Simulation summary

compound, case, method, remark, activation barrier (from the start of the path) [eV]
"Si(100)-(2×1), with one H on each dimer atom", "etch step (*Si)2(*SiH)SiH + H(g) → (*Si)2SiH2 + *SiH (H• breaking the Si-Si dimer bond; doped with As; As in place of a subsurface Si, two bonds from the site), 1.18 nm² cell", r2SCAN+rVV10, this method missed its lab check on barriers; no saddle was found; semilocal DFT tends to lower or remove radicals' barriers, 0.00